First-principles data

monoclinic HfO2 in P21/c, interstitial Ni, net spin 1 μB at charge +1 and 0 μB at charge 0 by r²SCAN (remark: this method missed its lab check) -> transition level above valence band (+1/0) 3.33 eV, transition level below conduction band (+1/0) 1.25 eV
O vacancy close to the o-HfO2(100)/a-Al2O3 heterointerface, d = 3.9 Å from interface 2 into a-Al2O3, local coordination 3 × Al by HSE (remark: one site in one model; a metastable level; this method missed its lab check) -> transition level above valence band of orthorhombic HfO2 (+1/0) 3.47 eV, transition level below conduction band of orthorhombic HfO2 (+1/0) 2.56 eV, transition level above valence band of amorphous Al2O3 (+1/0) 3.08 eV, transition level below conduction band of amorphous Al2O3 (+1/0) 2.36 eV